First-principles data

formula	symmetry	method	ionization potential (IP) [eV]
MgZn2S3 (100) surface	Cmc21	r2SCAN+rVV10	6.8